Within HSE06+SOC, conduction electrons in hexagonal LaInO$_{3}$ in P6$_{3}$/mmc is found to have a Seebeck coefficient at 600 K (doping 1e+18 per cm³) of -465 μV/K, a Seebeck coefficient at 600 K (doping 1e+19 per cm³) of -271 μV/K and a Seebeck coefficient at 600 K (doping 1e+20 per cm³) of -107 μV/K.
Within r2SCAN+SOC, conduction electrons in pyrochlore Lu$_{2}$Ge$_{2}$O$_{7}$ in Fd$\bar{3}$m is found to have a Seebeck coefficient at 600 K (doping 1e+18 per cm³) of -442 μV/K, a Seebeck coefficient at 600 K (doping 1e+19 per cm³) of -248 μV/K and a Seebeck coefficient at 600 K (doping 1e+20 per cm³) of -90 μV/K.
Free holes in orthorhombic Tl$_{2}$TiO$_{3}$ in Pnma was studied in r2SCAN+SOC, where its Seebeck coefficient at 600 K (doping 1e+18 per cm³) equals 776 μV/K, its Seebeck coefficient at 600 K (doping 1e+19 per cm³) equals 577 μV/K, its Seebeck coefficient at 600 K (doping 1e+20 per cm³) equals 378 μV/K and its Seebeck coefficient at 600 K (doping 1e+21 per cm³) equals 172 μV/K.
Within r2SCAN+SOC, electrons in PbSnTe2 in P4/mmm (remark: The undoped crystal's own electrons and holes change the coefficient by 10 μV/K or more up to 10¹⁹ per cm³ at 300 K, up to 10¹⁹ at 600 K and up to 10²⁰ at 900 K, and the second set's often at heavier doping and lower temperature too. Those values, of which some even have their sign reversed, hang on the gap, and on giving electrons and holes the same relaxation time. r2SCAN usually makes a gap too narrow. HSE06 gives these bands a gap of 0.04 eV) is found to have a Seebeck coefficient at 600 K (doping 1e+19 per cm³) of -48 μV/K, a Seebeck coefficient at 600 K (doping 1e+20 per cm³) of -87 μV/K and a Seebeck coefficient at 600 K (doping 1e+21 per cm³) of -76 μV/K.
Free holes in orthorhombic Nb$_{2}$SbO$_{7}$F in Cmmm was studied in HSE06+SOC, where its Seebeck coefficient at 600 K (doping 1e+18 per cm³) equals 757 μV/K, its Seebeck coefficient at 600 K (doping 1e+19 per cm³) equals 559 μV/K, its Seebeck coefficient at 600 K (doping 1e+20 per cm³) equals 361 μV/K and its Seebeck coefficient at 600 K (doping 1e+21 per cm³) equals 168 μV/K.
Within HSE06+SOC, holes in CuAuSe4 in P21/m is found to have a Seebeck coefficient at 600 K (doping 1e+18 per cm³) of 449 μV/K, a Seebeck coefficient at 600 K (doping 1e+19 per cm³) of 346 μV/K, a Seebeck coefficient at 600 K (doping 1e+20 per cm³) of 166 μV/K and a Seebeck coefficient at 600 K (doping 1e+21 per cm³) of 68 μV/K.
Conduction electrons in triclinic BiB$_{4}$O$_{6}$(OH)$_{3}$ in P$\bar{1}$ was studied in HSE06+SOC (remark: The electrons are so heavy that they may hop rather than move in bands, which the calculation assumes), where its Seebeck coefficient at 600 K (doping 1e+18 per cm³) equals -731 μV/K, its Seebeck coefficient at 600 K (doping 1e+19 per cm³) equals -533 μV/K, its Seebeck coefficient at 600 K (doping 1e+20 per cm³) equals -334 μV/K and its Seebeck coefficient at 600 K (doping 1e+21 per cm³) equals -135 μV/K.
Conduction electrons in α-ZnSO$_{4}$ was studied in r2SCAN+SOC, where its Seebeck coefficient at 600 K (doping 1e+18 per cm³) equals -487 μV/K, its Seebeck coefficient at 600 K (doping 1e+19 per cm³) equals -291 μV/K and its Seebeck coefficient at 600 K (doping 1e+20 per cm³) equals -119 μV/K.